DFT results

tetragonal LaNi4P3 (P4/mmm) by DFT (r2SCAN) → bare Drude plasma energy 4.33 eV, lowest of the three principal unscreened plasma energies 3.36 eV, ħω of the lowest plasmon 16.64 eV, quasi-static Q_LSPR (−ε1/ε2) at 633 nm 0.43, total solar absorptance of an opaque surface 39 %, daylight transmission at 10 nm thickness 39 %
monoclinic Mg2Pd4Ag3 (C2/m) by DFT (r2SCAN) → bare Drude plasma energy 5.89 eV, lowest of the three principal unscreened plasma energies 5.20 eV, quasi-static Q_LSPR (−ε1/ε2) at 633 nm 0.55, total solar absorptance of an opaque surface 33 %, daylight transmission at 10 nm thickness 33 %, energy width ΔE of the hyperbolic window 0.00 eV
tetragonal Zr5Ga2Sb (I4/mcm) by DFT (r2SCAN) → bare Drude plasma energy 2.56 eV, lowest of the three principal unscreened plasma energies 2.20 eV, ħω of the lowest plasmon 16.59 eV, total solar absorptance of an opaque surface 48 %, daylight transmission at 10 nm thickness 32 %, energy width ΔE of the hyperbolic window 0.00 eV
tetragonal Mg2Ir5InB2 (P4/mbm) by DFT (r2SCAN) → bare Drude plasma energy 4.63 eV, lowest of the three principal unscreened plasma energies 3.91 eV, ħω of the lowest plasmon 20.81 eV, total solar absorptance of an opaque surface 46 %, daylight transmission at 10 nm thickness 27 %, energy width ΔE of the hyperbolic window 0.00 eV
rhombohedral Y4MgRuCu2 (R-3m) by DFT (r2SCAN) → bare Drude plasma energy 4.07 eV, lowest of the three principal unscreened plasma energies 3.95 eV, ħω of the lowest plasmon 12.17 eV, quasi-static Q_LSPR (−ε1/ε2) at 633 nm 0.03, total solar absorptance of an opaque surface 43 %, daylight transmission at 10 nm thickness 31 %
Y2ZnGa3 (Fmmm) by DFT (r2SCAN) → bare Drude plasma energy 4.23 eV, lowest of the three principal unscreened plasma energies 3.95 eV, ħω of the lowest plasmon 14.31 eV, total solar absorptance of an opaque surface 45 %, daylight transmission at 10 nm thickness 31 %, energy width ΔE of the hyperbolic window 0.00 eV
monoclinic Bi3Se4 (C2/m) by r2SCAN+rVV10 → bare Drude plasma energy 2.80 eV, lowest of the three principal unscreened plasma energies 1.45 eV, ħω of the lowest plasmon 16.14 eV, total solar absorptance of an opaque surface 55 %, daylight transmission at 10 nm thickness 22 %, energy width ΔE of the hyperbolic window 0.14 eV
orthorhombic LaPdGa (Pnma) by DFT (r2SCAN) → bare Drude plasma energy 2.72 eV, lowest of the three principal unscreened plasma energies 2.47 eV, ħω of the lowest plasmon 12.56 eV, quasi-static Q_LSPR (−ε1/ε2) at 633 nm 0.13, total solar absorptance of an opaque surface 41 %, daylight transmission at 10 nm thickness 29 %
monoclinic Nb2PdSe2S4 (C2/m) by r2SCAN+rVV10 → bare Drude plasma energy 2.14 eV, lowest of the three principal unscreened plasma energies 0.44 eV, ħω of the lowest plasmon 21.19 eV, total solar absorptance of an opaque surface 63 %, daylight transmission at 10 nm thickness 41 %, energy width ΔE of the hyperbolic window 0.17 eV
tetragonal Sc2MgAu3 (P4/mmm) by DFT (r2SCAN) → bare Drude plasma energy 5.65 eV, lowest of the three principal unscreened plasma energies 5.41 eV, ħω of the lowest plasmon 11.69 eV, quasi-static Q_LSPR (−ε1/ε2) at 633 nm 0.68, total solar absorptance of an opaque surface 35 %, daylight transmission at 10 nm thickness 42 %
rhombohedral Y3Pt8Zn (R3m) by DFT (r2SCAN) → bare Drude plasma energy 3.43 eV, lowest of the three principal unscreened plasma energies 3.33 eV, total solar absorptance of an opaque surface 42 %, daylight transmission at 10 nm thickness 15 %, energy width ΔE of the hyperbolic window 0.00 eV, average imaginary part of the interband relative permittivity (800–2500 nm) 35
orthorhombic Ba3Al2Ge2 (Immm) by DFT (r2SCAN) → bare Drude plasma energy 2.03 eV, lowest of the three principal unscreened plasma energies 0.59 eV, ħω of the lowest plasmon 0.63 eV, transparency window width above the plasmon energy 0.00 eV, total solar absorptance of an opaque surface 59 %, daylight transmission at 10 nm thickness 32 %
monoclinic La6Sb3Se2S (C2/m) by r2SCAN+rVV10 → bare Drude plasma energy 3.28 eV, lowest of the three principal unscreened plasma energies 3.10 eV, ħω of the lowest plasmon 1.27 eV, transparency window width above the plasmon energy 0.00 eV, total solar absorptance of an opaque surface 62 %, daylight transmission at 10 nm thickness 52 %
tetragonal PrPt2B2C (I4/mmm) by DFT (r2SCAN) → bare Drude plasma energy 5.21 eV, lowest of the three principal unscreened plasma energies 5.02 eV, ħω of the lowest plasmon 12.62 eV, total solar absorptance of an opaque surface 50 %, daylight transmission at 10 nm thickness 35 %, energy width ΔE of the hyperbolic window 0.00 eV
tetragonal Ag4Au4In (I4/mmm) by DFT (r2SCAN) → bare Drude plasma energy 7.63 eV, quasi-static Q_LSPR (−ε1/ε2) at 633 nm 4.0, total solar absorptance of an opaque surface 16 %, daylight transmission at 10 nm thickness 50 %, energy width ΔE of the hyperbolic window 0.00 eV, average imaginary part of the interband relative permittivity (800–2500 nm) 28
orthorhombic Ba8AgAu2N (Cmmm) by DFT (r2SCAN) → bare Drude plasma energy 1.67 eV, lowest of the three principal unscreened plasma energies 1.53 eV, ħω of the lowest plasmon 7.80 eV, quasi-static Q_LSPR (−ε1/ε2) at 633 nm 0.68, total solar absorptance of an opaque surface 48 %, daylight transmission at 10 nm thickness 60 %